DFT results

crystal & symmetry & system & theory & result \\
\hline
α-quartz silicon dioxide & P3$_2$21, no. 154 & (0001) surface, 5.5 Å thick film & GGA-PBEsol & mean nearest-neighbor separation 1.576 Å; film thickness (nucleus to nucleus) 4.484 Å; shortest interatomic distance d$_{min}$ 1.521 Å \\
ordered InSe$_{0.75}$S$_{0.25}$ & Cm, no. 8 & two-dimensional structure, 2-layer stack & r²SCAN+D3(BJ) & mean nearest-neighbor separation 2.599 Å; thickness excluding van der Waals radii 13.78 Å; average layer-to-layer distance 8.406 Å \\